Computed values

Calculations on TbCdAs (space group P-6m2) with LDA yield a Fermi velocity averaged over the Fermi surface of 1.054 10⁵ m/s, a spin polarization near the Fermi level of -76.55 % and a largest single-site spin moment (m_max) of 6.298 μB.

With RPBE, we obtain for LaYLu2O6 (space group Pm) a theoretical E_gap of 3.65 eV.

With PBE+D3(BJ), we obtain for CuSbF2Br2 (space group P4mm) a mean density of states in a window of roughly ±0.2 eV centred on EF of 0.117 states/eV per atom.

With LDA, we obtain for LuInTa2O8 (space group P2) ((001) in-plane biaxial strain of +3%) a total energy per atom referenced to zero strain of 18.36 meV atom⁻¹ and a ⟨σ∥⟩ (tension positive) of 7.973 GPa.

With r2SCAN, we obtain for PtAu (space group P-6m2) (+0.5% uniaxial strain parallel to [0001]) an a-axis length of 2.799 angstrom, a c lattice constant of 4.853 angstrom, a calculated density of 19.77 g/cm^3, an average distance from each atom to its closest neighbor of 2.799 angstrom, a minimum distance from Au to its nearest neighbors of 2.799 angstrom and a d_max from Au to its first coordination shell of 2.915 angstrom.

Calculations on MgSnSTe (space group P4/mmm) with PBE yield an a-axis length of 4.135 angstrom, a c lattice constant of 6.101 angstrom, a calculated density of 4.819 g/cm^3, an average distance from each atom to its closest neighbor of 2.924 angstrom, a minimum distance from Mg to its nearest neighbors of 2.924 angstrom and a d_max from Mg to its first coordination shell of 3.050 angstrom.

With PBEsol, we obtain for RuGe2 (space group Cmce) (+2% biaxial strain in the (001) plane) a mean density of states in a window of roughly ±0.4 eV centred on EF of 0.582 states/eV per atom, a total energy per atom referenced to zero strain of 5.582 meV atom⁻¹ and a ⟨σ∥⟩ (tension positive) of 2.731 GPa.

With LDA, we obtain for SnSi3O8 (space group P2/m) (ordered Pm structure) (remark: doubtful: it includes the strain energy of another functional's geometry) a ΔE relative to the P2/m configuration of 0.010 meV atom⁻¹.

Calculations on RuRh4Al5 (space group P4/m) with r2SCAN (remark: doubtful: it includes the strain energy of another functional's geometry) yield a formation enthalpy of -1.13 eV/atom.

Calculations on VNbO4 (space group Cmmm) ((001)-plane biaxial strain: +1.6%, cell clamped out of plane) with PET-OMat-S (machine-learned potential) yield a total energy per atom referenced to zero strain of 6.957 meV atom⁻¹ and a ⟨σ∥⟩ (tension positive) of 5.726 GPa.

Calculations on Sr2VNbO6 (space group P4/mmm) ((001) in-plane biaxial strain of -2.25%) with PBE+U yield a magnetization M of 0.20 μB/atom.

With r2SCAN, we obtain for IrCo6 (space group Cmcm) a theoretical E_gap of 0.00 eV.

Calculations on Ni4SiGe3 (space group Pm) ((001)-plane biaxial strain: +2%, cell clamped out of plane) with PBE yield a mean density of states in a window of roughly ±0.2 eV centred on EF of 0.323 states/eV per atom, a total energy per atom referenced to zero strain of 10.39 meV atom⁻¹ and a ⟨σ∥⟩ (tension positive) of 6.021 GPa.

With TPSS, we obtain for Mo3TlTe3 (space group P6_3/m) a theoretical E_gap of 0.00 eV.

With GLLB-SC, we obtain for Ge4SSe3 (space group Pm) an electron effective mass m* of 0.27 mₑ.

With CHGNet 0.3.0 (machine-learned potential), we obtain for PtNi2Al3 (space group Fmm2) (-1.2% uniaxial strain along [100]) an atomic volume of 13.7 Å³ per atom.

Calculations on CdAuAlS4 (space group R3m) with PBE yield a formation enthalpy of -0.38 eV/atom.

Calculations on Ti3S5Se (space group P3m1) with PBE+D3(BJ) yield a formation enthalpy of -1.38 eV/atom.

With PBE, we obtain for ZrNb3N4 (space group R-3m) (at 4 GPa) an atomic volume of 10.9 Å³ per atom.

Calculations on Si4CSn3 (space group Pm) with r2SCAN yield a minimum distance from Si to its nearest neighbors of 1.905 angstrom and a d_max from Si to its first coordination shell of 2.596 angstrom.

With PBEsol, we obtain for NaLiTaNbO6 (space group R3) an a-axis length of 5.344 angstrom, a c lattice constant of 13.76 angstrom, a calculated density of 5.851 g/cm^3, an average distance from each atom to its closest neighbor of 1.974 angstrom, a minimum distance from Li to its nearest neighbors of 2.191 angstrom and a d_max from Li to its first coordination shell of 2.235 angstrom.

With PBEsol, we obtain for Hf3Zr2N5 (space group R-3m) (remark: doubtful: it includes the strain energy of another functional's geometry) a formation enthalpy of -1.96 eV/atom.

With MACE-MPA-0+D3(BJ) (machine-learned potential), we obtain for Sn2S3Se (space group Cm) (-0.75% biaxial strain in the (100) plane) an atomic volume of 22.8 Å³ per atom.

With r2SCAN, we obtain for WMo3STe7 (space group Pm) a theoretical E_gap of 0.00 eV.